DFT results

## Sc3SbSe2 (space group C2/c)
r2SCAN+rVV10 results
elongation of the equilibrium crystal shape: 1
flatness of the minimum-surface-energy crystal shape: 1
Wulff-shape surface energy Σγ_hkl A_hkl/ΣA_hkl: 0.631 J/m²
formation energy ΔEf for a 5 nm crystallite: -1.462 eV per atom
sphericity of the equilibrium crystal shape: 0.81

## ScTiNi2Sn2 (space group R3m)
r2SCAN+rVV10 results
elongation of the equilibrium crystal shape: 1
flatness of the minimum-surface-energy crystal shape: 1.06
relative area of the most exposed facet family in the Wulff construction: 23 %
Wulff-shape surface energy Σγ_hkl A_hkl/ΣA_hkl: 1.85 J/m²
formation energy ΔEf for a 5 nm crystallite: -0.365 eV per atom
sphericity of the equilibrium crystal shape: 0.96

## Sc4SiN3 (space group P63/mmc)
r2SCAN results
elongation of the equilibrium crystal shape: 1.61
flatness of the minimum-surface-energy crystal shape: 1
relative area of the most exposed facet family in the Wulff construction: 55 %
Wulff-shape surface energy Σγ_hkl A_hkl/ΣA_hkl: 1.738 J/m²
formation energy ΔEf for a 5 nm crystallite: -1.593 eV per atom
sphericity of the equilibrium crystal shape: 0.91

## Hf3Si2 (space group P4/mbm)
r2SCAN results
elongation of the equilibrium crystal shape: 1
flatness of the minimum-surface-energy crystal shape: 1.02
relative area of the most exposed facet family in the Wulff construction: 42 %
Wulff-shape surface energy Σγ_hkl A_hkl/ΣA_hkl: 2.19 J/m²
formation energy ΔEf for a 5 nm crystallite: -0.539 eV per atom
sphericity of the equilibrium crystal shape: 0.96

## RuN2 (space group Pnnm)
r2SCAN results
elongation of the equilibrium crystal shape: 1.18
flatness of the minimum-surface-energy crystal shape: 1.02
relative area of the most exposed facet family in the Wulff construction: 48 %
Wulff-shape surface energy Σγ_hkl A_hkl/ΣA_hkl: 1.32 J/m²
formation energy ΔEf for a 5 nm crystallite: 0.359 eV per atom
sphericity of the equilibrium crystal shape: 0.89

## GaAs
r2SCAN+rVV10 results
elongation of the equilibrium crystal shape: 1
flatness of the minimum-surface-energy crystal shape: 1
relative area of the most exposed facet family in the Wulff construction: 94 %
Wulff-shape surface energy Σγ_hkl A_hkl/ΣA_hkl: 0.871 J/m²
formation energy ΔEf for a 5 nm crystallite: -0.281 eV per atom
sphericity of the equilibrium crystal shape: 0.92
measured: surface energy = 0.76 J/m² (single crystal, (110) face, double cantilever beam)

## InZr3N2 (space group P63/mmc)
r2SCAN+rVV10 results
elongation of the equilibrium crystal shape: 1.15
flatness of the minimum-surface-energy crystal shape: 1
relative area of the most exposed facet family in the Wulff construction: 48 %
Wulff-shape surface energy Σγ_hkl A_hkl/ΣA_hkl: 1.926 J/m²
formation energy ΔEf for a 5 nm crystallite: -1.264 eV per atom
sphericity of the equilibrium crystal shape: 0.94

## LuMgCrS4 (space group Imma)
r2SCAN results
elongation of the equilibrium crystal shape: 1.13
flatness of the minimum-surface-energy crystal shape: 1.01
relative area of the most exposed facet family in the Wulff construction: 64 %
Wulff-shape surface energy Σγ_hkl A_hkl/ΣA_hkl: 0.622 J/m²
formation energy ΔEf for a 5 nm crystallite: -1.532 eV per atom
sphericity of the equilibrium crystal shape: 0.83

## Ca3Co2O6 (space group R-3c)
r2SCAN results
elongation of the equilibrium crystal shape: 1
flatness of the minimum-surface-energy crystal shape: 1.082
relative area of the most exposed facet family in the Wulff construction: 43 %
Wulff-shape surface energy Σγ_hkl A_hkl/ΣA_hkl: 1.22 J/m²
formation energy ΔEf for a 5 nm crystallite: -2.264 eV per atom
sphericity of the equilibrium crystal shape: 0.95

## nevskite (BiSe)
r2SCAN+D4 results
elongation of the equilibrium crystal shape: 1
flatness of the minimum-surface-energy crystal shape: 3.43
relative area of the most exposed facet family in the Wulff construction: 64 %
Wulff-shape surface energy Σγ_hkl A_hkl/ΣA_hkl: 0.26 J/m²
formation energy ΔEf for a 5 nm crystallite: -0.278 eV per atom
sphericity of the equilibrium crystal shape: 0.71

## LiIrGe4 (space group I4/mcm)
r2SCAN+rVV10 results
elongation of the equilibrium crystal shape: 1
flatness of the minimum-surface-energy crystal shape: 1.05
relative area of the most exposed facet family in the Wulff construction: 24 %
Wulff-shape surface energy Σγ_hkl A_hkl/ΣA_hkl: 1.10 J/m²
formation energy ΔEf for a 5 nm crystallite: -0.120 eV per atom
sphericity of the equilibrium crystal shape: 0.95

## MgSi2O5 (space group P-1)
r2SCAN+rVV10 results
elongation of the equilibrium crystal shape: 1.22
relative area of the most exposed facet family in the Wulff construction: 25 %

## Ag4Zn3 (space group I4/mmm)
r2SCAN+rVV10 results
elongation of the equilibrium crystal shape: 1
flatness of the minimum-surface-energy crystal shape: 1.05
Wulff-shape surface energy Σγ_hkl A_hkl/ΣA_hkl: 1.241 J/m²
formation energy ΔEf for a 5 nm crystallite: 0.124 eV per atom
sphericity of the equilibrium crystal shape: 0.95

## Ta4C3 (space group R3m)
r2SCAN results
elongation of the equilibrium crystal shape: 1.05
flatness of the minimum-surface-energy crystal shape: 1
relative area of the most exposed facet family in the Wulff construction: 35.9 %
Wulff-shape surface energy Σγ_hkl A_hkl/ΣA_hkl: 2.74 J/m²
formation energy ΔEf for a 5 nm crystallite: -0.387 eV per atom
sphericity of the equilibrium crystal shape: 0.94

## MnPdF6 (space group R-3)
r2SCAN+rVV10 results
elongation of the equilibrium crystal shape: 1.15
flatness of the minimum-surface-energy crystal shape: 1

## RbNdW2O8 (space group C2/c)
r2SCAN results
elongation of the equilibrium crystal shape: 1.253
flatness of the minimum-surface-energy crystal shape: 1.11
relative area of the most exposed facet family in the Wulff construction: 36 %
Wulff-shape surface energy Σγ_hkl A_hkl/ΣA_hkl: 0.69 J/m²
formation energy ΔEf for a 5 nm crystallite: -2.673 eV per atom
sphericity of the equilibrium crystal shape: 0.91

## Sc3N2 (space group R-3m)
r2SCAN results
elongation of the equilibrium crystal shape: 1
flatness of the minimum-surface-energy crystal shape: 1.18
Wulff-shape surface energy Σγ_hkl A_hkl/ΣA_hkl: 1.337 J/m²
formation energy ΔEf for a 5 nm crystallite: -1.571 eV per atom

## Zr5Si3N (space group P63/mcm)
r2SCAN results
elongation of the equilibrium crystal shape: 1
flatness of the minimum-surface-energy crystal shape: 1.13
relative area of the most exposed facet family in the Wulff construction: 47 %
Wulff-shape surface energy Σγ_hkl A_hkl/ΣA_hkl: 1.99 J/m²
formation energy ΔEf for a 5 nm crystallite: -0.905 eV per atom
sphericity of the equilibrium crystal shape: 0.96

## Ti6N (space group P-31m)
r2SCAN+rVV10 results
elongation of the equilibrium crystal shape: 1.19
flatness of the minimum-surface-energy crystal shape: 1
relative area of the most exposed facet family in the Wulff construction: 37 %
Wulff-shape surface energy Σγ_hkl A_hkl/ΣA_hkl: 2.383 J/m²
formation energy ΔEf for a 5 nm crystallite: -0.337 eV per atom
sphericity of the equilibrium crystal shape: 0.95

## Mg5Ta3N8 (space group R-3m)
r2SCAN results
elongation of the equilibrium crystal shape: 1.01
flatness of the minimum-surface-energy crystal shape: 1
relative area of the most exposed facet family in the Wulff construction: 100 %
Wulff-shape surface energy Σγ_hkl A_hkl/ΣA_hkl: 1.28 J/m²
formation energy ΔEf for a 5 nm crystallite: -1.174 eV per atom
sphericity of the equilibrium crystal shape: 0.81

## TiPt8 (space group I4/mmm)
r2SCAN results
elongation of the equilibrium crystal shape: 1.11
flatness of the minimum-surface-energy crystal shape: 1
relative area of the most exposed facet family in the Wulff construction: 51 %
Wulff-shape surface energy Σγ_hkl A_hkl/ΣA_hkl: 1.94 J/m²
formation energy ΔEf for a 5 nm crystallite: -0.253 eV per atom
sphericity of the equilibrium crystal shape: 0.94

## Er2Mg3In3 (space group Pmmm)
r2SCAN+rVV10 results
elongation of the equilibrium crystal shape: 1.02
flatness of the minimum-surface-energy crystal shape: 1.06
Wulff-shape surface energy Σγ_hkl A_hkl/ΣA_hkl: 1.21 J/m²
formation energy ΔEf for a 5 nm crystallite: -0.191 eV per atom
sphericity of the equilibrium crystal shape: 0.95

## Lu2TiO5 (space group Cmcm)
r2SCAN results
elongation of the equilibrium crystal shape: 1.03
flatness of the minimum-surface-energy crystal shape: 1.38
relative area of the most exposed facet family in the Wulff construction: 50 %
Wulff-shape surface energy Σγ_hkl A_hkl/ΣA_hkl: 0.943 J/m²
formation energy ΔEf for a 5 nm crystallite: -3.519 eV per atom
sphericity of the equilibrium crystal shape: 0.86

## Y3Rh2In3 (space group P-62m)
r2SCAN results
elongation of the equilibrium crystal shape: 1
flatness of the minimum-surface-energy crystal shape: 1.04
relative area of the most exposed facet family in the Wulff construction: 47 %
Wulff-shape surface energy Σγ_hkl A_hkl/ΣA_hkl: 1.123 J/m²
formation energy ΔEf for a 5 nm crystallite: -0.566 eV per atom
sphericity of the equilibrium crystal shape: 0.96

## BaTaSe3 (space group P63/mmc)
r2SCAN+rVV10 results
elongation of the equilibrium crystal shape: 1.82
flatness of the minimum-surface-energy crystal shape: 1
Wulff-shape surface energy Σγ_hkl A_hkl/ΣA_hkl: 0.46 J/m²
formation energy ΔEf for a 5 nm crystallite: -1.433 eV per atom
sphericity of the equilibrium crystal shape: 0.89

## NaZn2GaTe4 (space group I-42m)
r2SCAN+rVV10 results
elongation of the equilibrium crystal shape: 1.04
flatness of the minimum-surface-energy crystal shape: 1
relative area of the most exposed facet family in the Wulff construction: 45 %
Wulff-shape surface energy Σγ_hkl A_hkl/ΣA_hkl: 0.35 J/m²
formation energy ΔEf for a 5 nm crystallite: -0.474 eV per atom
sphericity of the equilibrium crystal shape: 0.93

## Na2UW2O10 (space group P-1)
r2SCAN results
elongation of the equilibrium crystal shape: 1.037
flatness of the minimum-surface-energy crystal shape: 1.43
relative area of the most exposed facet family in the Wulff construction: 26 %
Wulff-shape surface energy Σγ_hkl A_hkl/ΣA_hkl: 0.47 J/m²
formation energy ΔEf for a 5 nm crystallite: -2.559 eV per atom
sphericity of the equilibrium crystal shape: 0.90

## Zr3Sb (space group I-4)
r2SCAN results
elongation of the equilibrium crystal shape: 1
flatness of the minimum-surface-energy crystal shape: 1
relative area of the most exposed facet family in the Wulff construction: 27 %
Wulff-shape surface energy Σγ_hkl A_hkl/ΣA_hkl: 1.56 J/m²
formation energy ΔEf for a 5 nm crystallite: -0.297 eV per atom
sphericity of the equilibrium crystal shape: 0.97

## Sc3Se2S (space group Immm)
r2SCAN+rVV10 results
elongation of the equilibrium crystal shape: 1
flatness of the minimum-surface-energy crystal shape: 1.02
relative area of the most exposed facet family in the Wulff construction: 61 %
Wulff-shape surface energy Σγ_hkl A_hkl/ΣA_hkl: 0.695 J/m²
formation energy ΔEf for a 5 nm crystallite: -1.821 eV per atom
sphericity of the equilibrium crystal shape: 0.82

## MgNiO2 (space group P4/mmm)
r2SCAN results
elongation of the equilibrium crystal shape: 1.04
flatness of the minimum-surface-energy crystal shape: 1
relative area of the most exposed facet family in the Wulff construction: 67 %
Wulff-shape surface energy Σγ_hkl A_hkl/ΣA_hkl: 1.13 J/m²
formation energy ΔEf for a 5 nm crystallite: -1.996 eV per atom
sphericity of the equilibrium crystal shape: 0.81

## Y2C electride (space group R-3m)
r2SCAN+D4 results
elongation of the equilibrium crystal shape: 1
flatness of the minimum-surface-energy crystal shape: 1.31
Wulff-shape surface energy Σγ_hkl A_hkl/ΣA_hkl: 1.07 J/m²
formation energy ΔEf for a 5 nm crystallite: -0.215 eV per atom

## HfZr5C4 (space group C2/m)
r2SCAN results
elongation of the equilibrium crystal shape: 1.09
flatness of the minimum-surface-energy crystal shape: 1.12
relative area of the most exposed facet family in the Wulff construction: 51 %
Wulff-shape surface energy Σγ_hkl A_hkl/ΣA_hkl: 1.68 J/m²
formation energy ΔEf for a 5 nm crystallite: -0.597 eV per atom
sphericity of the equilibrium crystal shape: 0.84